First-principles data

According to r2SCAN meta-GGA, the (001) surface of Ti11Se4 (C2/m) (ending in half a plane of Se over Ti and, on the other side, ending in half a plane of Se over 2 Ti) has an average surface energy of 1.28 J/m² and a half the trace of the mean surface stress tensor (tensile positive) of 0.2 N/m.

At the r2SCAN meta-GGA level, a Co3Mn5(001) slab (#65) (terminated by Mn2Co2 over Mn3Co and, on the other side, terminated by Mn3Co over Mn2Co2) shows an average surface energy of 2.28 J/m² and a half the trace of the mean surface stress tensor (tensile positive) of -0.1 N/m.

At the r²SCAN+rVV10 level, an ordered CdGeAs1.5P0.5(110) slab (#5) (terminated by half a plane of As over Cd) shows an average surface energy of 0.80 J/m² and a half the trace of the mean surface stress tensor (tensile positive) of 1.9 N/m.

At the r2SCAN meta-GGA level, an Al2InCa5(110) slab (#140) (terminated by 2 Ca over Ca2In2 and, on the other side, terminated by Al over Ca4Al2) shows an average surface energy of 0.76 J/m² and a half the trace of the mean surface stress tensor (tensile positive) of 0.1 N/m.

At the r2SCAN meta-GGA level, a L21 Ni2MgSb(111) slab (terminated by Mg over Ni and, on the other side, terminated by Ni over Sb) shows an average surface energy of 1.11 J/m² and a half the trace of the mean surface stress tensor (tensile positive) of 2.2 N/m.

At the r2SCAN meta-GGA level, a Sn2Ca6Ge(0001) slab (#189) (terminated by Ca3Ge over Ca3Sn2 and, on the other side, terminated by Ca3Sn2 over Ca3Ge) shows an average surface energy of 0.83 J/m² and a half the trace of the mean surface stress tensor (tensile positive) of -0.5 N/m.

According to r2SCAN meta-GGA, the (001) surface of Be2SnGeP4 (I-4) (ending in half a plane of P over BeSn and, on the other side, ending in half a plane of P over BeGe) has an average surface energy of 1.14 J/m², a surface LUMO depth below the bulk conduction band minimum of 0.96 eV and a half the trace of the mean surface stress tensor (tensile positive) of 1.1 N/m.

According to r²SCAN+rVV10, a Mg3Se2S(13-3) slab (#9) (terminated by Mg3Se2S over Mg3Se2S) has an average surface energy of 0.68 J/m², an ESS − EV (filled surface states) of 0.11 eV and a half the trace of the mean surface stress tensor (tensile positive) of 0.1 N/m.

At the r2SCAN meta-GGA level, a Ti4P3(310) slab (#220) (terminated by P over Ti and, on the other side, terminated by Ti over TiP2) shows an average surface energy of 1.57 J/m² and a half the trace of the mean surface stress tensor (tensile positive) of 1.9 N/m.

At the r2SCAN meta-GGA level, the (010) facet of monticellite (MgCaSiO4) (#62) (terminated by half a plane of Mg over O) shows an average surface energy of 1.55 J/m², an ESS − EV (filled surface states) of 0.63 eV, a surface LUMO depth below the bulk conduction band minimum of 1.74 eV and a half the trace of the mean surface stress tensor (tensile positive) of 0.2 N/m.

According to r2SCAN meta-GGA, a ZnRu4Ti3(01-12) slab (#166) (terminated by half a plane of Ru over 2 Ti and, on the other side, terminated by half a plane of Ru over TiZn) has an average surface energy of 2.78 J/m² and a half the trace of the mean surface stress tensor (tensile positive) of 2.0 N/m.

At the r2SCAN meta-GGA level, the (11-20) surface of NaTb(SO4)2·H2O (P3121) (ending in 2 H over O (out of 3 O) and 2 O and, on the other side, ending in 2 O (out of 3 O) over O2H2 and NaS2O4) shows an average surface energy of 0.36 J/m², an ESS − EV (filled surface states) of 0.34 eV, a surface LUMO depth below the bulk conduction band minimum of 0.21 eV and a half the trace of the mean surface stress tensor (tensile positive) of 0.6 N/m.